DFT results

Calculations on a surface Rh atom (bonded to 9 Rh, and to N and Si of the adsorbate; 0.1 Å above the adsorbate-free surface's top heavy atom) beside reacted SiMe3(NHSiMe3) (split into C4H13NSi2 (on Rh) and 2 × CH3 (on Rh)) on pristine Rh(111) (coverage 1.01 per nm²) with r²SCAN ΔSCF on r²SCAN+rVV10 geometries (remark: its lab check passed, but had no case like this; other products may be lower) yield a Rh 3d5/2 core-level binding energy (CLBE, Fermi-level reference, aligned to one measured peak) of 307.12 eV, a Rh 3d5/2 binding energy shift relative to the substrate peak of -0.10 eV, an initial-state component of the Rh 3d5/2 binding energy shift with respect to the substrate line of -0.23 eV and a final-state (screening) contribution to the Rh 3d5/2 binding energy shift from the substrate line of 0.13 eV.